1. Ce2Ac3UN6 in C2/m: DFT-r2SCAN Ac 5f orbital occupancy per atom 0.3, Ac 5f-band center vs. E_F (occupied states) -2.66 eV, U 6d orbital occupancy per atom 1.8, U 6d-band center vs. E_F (occupied states) -3.52 eV, U 5f orbital occupancy per atom 2.6, U 5f-band center vs. E_F (occupied states) -1.77 eV
2. orthorhombic niobium silicide Nb6Si5 in Ibam: DFT-r2SCAN Nb 4d orbital occupancy per atom 4.4, Nb 4d-band center vs. E_F (occupied states) -2.75 eV, Si 3p orbital occupancy per atom 2.7, Si 3p-band center vs. E_F (occupied states) -3.80 eV
3. monoclinic Ni3GeSe2S2 in C2: DFT-r2SCAN Ni 3d orbital occupancy per atom 8.7, occupied Ni 3d band centre relative to the VBM -2.12 eV, Ge 4s orbital occupancy per atom 1.4, occupied Ge 4s band centre relative to the VBM -9.95 eV, Ge 4p orbital occupancy per atom 2.2, Se 4p orbital occupancy per atom 4.6
4. Mn3Pd12Pt in P4/mmm: DFT-r2SCAN Mn 3d orbital occupancy per atom 5.4, Mn 3d-band center vs. E_F (occupied states) -2.86 eV, Pd 4d orbital occupancy per atom 9.3, Pd 4d-band center vs. E_F (occupied states) -2.68 eV, Pt 5d orbital occupancy per atom 9.0, Pt 5d-band center vs. E_F (occupied states) -2.71 eV
5. monoclinic YbSbI6 in C2: r2SCAN+rVV10 I 5p orbital occupancy per atom 5.2, I 5p-band center vs. E_F (occupied states) -1.69 eV
6. monoclinic lithium uranium sulfide Li2US3 in C2/m: DFT-r2SCAN U 6d orbital occupancy per atom 2.4, U 5f orbital occupancy per atom 2.9, U 5f-band center vs. E_F (occupied states) -1.23 eV, S 3p orbital occupancy per atom 4.7, S 3p-band center vs. E_F (occupied states) -3.28 eV
7. C4H6N4O8 in P-1: r2SCAN+rVV10 N 2p orbital occupancy per atom 2.2, occupied N 2p band centre relative to the VBM -7.21 eV
8. PtGeS in Pca21: DFT-r2SCAN S 3p orbital occupancy per atom 4.5, occupied S 3p band centre relative to the VBM -3.79 eV
9. cubic LiRuGa2 intermetallic in Fm-3m: DFT-r2SCAN Ru 4d orbital occupancy per atom 7.6, Ru 4d-band center vs. E_F (occupied states) -2.23 eV, Ga 4s orbital occupancy per atom 1.1, Ga 4s-band center vs. E_F (occupied states) -7.26 eV, Ga 4p orbital occupancy per atom 2.1, Ga 4p-band center vs. E_F (occupied states) -3.80 eV
10. tetragonal TiNi5Al4 intermetallic in P4/mmm: DFT-r2SCAN Ti 3d orbital occupancy per atom 2.9, Ti 3d-band center vs. E_F (occupied states) -2.02 eV, Ni 3d orbital occupancy per atom 8.9, Ni 3d-band center vs. E_F (occupied states) -2.42 eV, Al 3p orbital occupancy per atom 2.4, Al 3p-band center vs. E_F (occupied states) -4.52 eV
11. monoclinic strontium aluminum oxide SrAl2O4 in C2: DFT-r2SCAN Al 3p orbital occupancy per atom 0.7, occupied Al 3p band centre relative to the VBM -2.70 eV, O 2p orbital occupancy per atom 5.3, occupied O 2p band centre relative to the VBM -1.70 eV
12. tetragonal RhPt6Al intermetallic in P4/mmm: DFT-r2SCAN Rh 4d orbital occupancy per atom 8.2, Rh 4d-band center vs. E_F (occupied states) -2.71 eV, Pt 5d orbital occupancy per atom 8.9, Pt 5d-band center vs. E_F (occupied states) -3.66 eV, Al 3p orbital occupancy per atom 2.1, Al 3p-band center vs. E_F (occupied states) -5.11 eV